DFT results

Q: What does HSE06 give for a neutral missing tungsten atom (site 6 of 6) in orthorhombic ZrTaW₁₄ in Cmmm (32-atom cell, from the pure elements) (remark: doubtful: it includes the strain energy of another functional's geometry)?
A: The formation enthalpy is 4.2 eV.

Q: What does MACE-MPA-0 (machine-learned potential) give for orthorhombic Ta₂Nb₂Ir₅ in Immm?
A: The shear modulus (VRH average) is 107.3 GPa, the VRH-averaged elastic modulus E is 284.3 GPa, the frequency of the highest optical mode at Γ in the computed cell is 191.1 cm⁻¹, the Ta₄Ir₅–Nb₄Ir₅ mixing energy (I4/mmm endmembers as reference) is -10.40 meV atom⁻¹, the Poisson's ratio (Voigt–Reuss–Hill average) is 0.324 and the aggregate compressional wave velocity V_P is 4.853 km s⁻¹.

Q: What does PBEsol give for HfFePtAl in F-43m?
A: The incompressibility is 193 GPa.

Task: estimate the HSE06 result for ScHfPd4Pt2 in P-4m2.
Answer: N(E) within ~0.4 eV of E_F 0.304 states/eV per atom

Q: What does optB88-vdW give for the (10-10) surface of Sc3Pd2In3 in P-62m (19.2 Å film)?
A: The N(E) within ~0.2 eV of E_F is 0.743 states/eV per atom.

Task: estimate the r²SCAN result for a neutral Pt vacancy in Hf2VPtN in P4/mmm (30-atom cell, from the pure elements).
Answer: formation enthalpy 3.7 eV

Task: estimate the HSE06 result for a (100)-cut slab of Sc₄SiPS₂ (about 10 Å thick, with Lu for the outermost Sc).
Answer: WF 3.4 eV

Task: estimate the PBEsol result for orthorhombic WMoRuNi in Pmmm.
Answer: N(E) within ~0.4 eV of E_F 0.651 states/eV per atom

Q: What does r²SCAN give for the (010) surface plane of monoclinic HfNb₂MoC₄ in C2/m (4.7 Å film)?
A: The N(E) within ~0.2 eV of E_F is 0.548 states/eV per atom.

Q: What does HISS+SOC give for a neutral indium-on-gallium antisite defect (site 3 of 3) in monoclinic In₄Ga₃AlSb₈ in Cm (32-atom cell)?
A: The computed largest spacing between adjacent energy levels near the Fermi level is 0.395 eV and the computed gap between the highest occupied and lowest unoccupied levels is 0.395 eV.

Q: What does r²SCAN give for monoclinic TiVWFe₇Co₂ in Cm (remark: doubtful)?
A: The N(E) within ~0.4 eV of E_F is 0.895 states/eV per atom, the spin polarization P close to the Fermi level is -73.77 % and the maximum local spin moment is 2.183 Bohr magnetons.

Task: estimate the r²SCAN result for a neutral missing platinum atom (site 4 of 4) in tetragonal Ca₂MgPt₇P₃ in I4̄m2 (26-atom cell).
Answer: N(E) within ~0.4 eV of E_F 0.373 states/eV per atom

Q: What does r²SCAN give for the (100) surface plane of monoclinic Sr₂Ag₂Ga in C2/c (10.0 Å film)?
A: The avg. NN distance r_NN is 2.910 Å, the geometric slab thickness excluding atomic radii is 8.319 Å and the shortest interatomic distance is 2.689 Å.

Q: What does PBEsol give for a neutral Sc vacancy (12-fold site) in Sc5NCl8 in C2/m (28-atom cell) (remark: doubtful)?
A: The total magnetic moment per cell is 0.364 Bohr magnetons and the maximum local spin moment is 0.034 Bohr magnetons.

Task: estimate the HSE06 result for the (100) surface plane of monoclinic Cs₂SrSn₂S₄ in C2/m (7.9 Å film).
Answer: electron affinity 2.7 eV

Q: What does r²SCAN give for monoclinic Cd₈TeSe₄S₃ in Cm?
A: The formation energy is -0.7 eV atom⁻¹.

Task: estimate the PBEsol result for Ni2AlGe3 in C2221.
Answer: mean atomic volume 14 Å^3/atom

Q: What does rSCAN give for tetragonal BaIr₂B₂ in I4/mmm?
A: The N(E) within ~0.2 eV of E_F is 0.235 states/eV per atom.

Task: estimate the LDA result for a neutral Ti vacancy (site 1 of 3) in ScTi5Co6 in Immm (24-atom cell).
Answer: N(E) within ~0.4 eV of E_F 0.907 states/eV per atom, spin polarization P close to the Fermi level 8.31 %, total magnetic moment per cell 4.848 Bohr magnetons and maximum local spin moment 0.713 Bohr magnetons

Task: estimate the HSE06 result for triclinic InGa₃Al₄Sb₇As in P1.
Answer: formation energy -0.3 eV atom⁻¹

Q: What does PBEsol give for tetragonal ZrZn₂Sb in I4̄m2 (remark: without LO-TO splitting)?
A: The highest-frequency Γ mode without LO–TO splitting is 207 cm⁻¹.

Task: estimate the HSE06 result for the (11-20) surface of CsScMnBr6 in P312 (6.8 Å film).
Answer: E_vac − E_VBM 7.6 eV

Task: estimate the HSE06 result for a neutral missing lanthanum atom in tetragonal La₂Zn₃GaGe₄ in P4̄m2 (30-atom cell, from the pure elements) (remark: doubtful: it includes the strain energy of another functional's geometry).
Answer: formation enthalpy 2.8 eV

Task: estimate the r²SCAN result for monoclinic Ba₃In₂AsP₃ in Cm.
Answer: average electron effective mass 0.34 m₀